Computed values

Si0.5Ge0.5(100)-2×1:H (one per dimer atom) + O (1.6 per nm²), recoil ejection of SiH from the surface, E_recoil = 11.69 eV applied to SiH as a whole, directed along the outward surface normal, 2 Si-Ge and 1 Si-O surface bonds, Si 1.36 Å below the topmost atom, 1.22 nm² cell, 0 K, single trajectory by r²SCAN molecular dynamics => restoring force on the SiH group at t = 73.93 fs 0.52 eV/Å, restoring force on the SiH group at t = 94.84 fs 0.20 eV/Å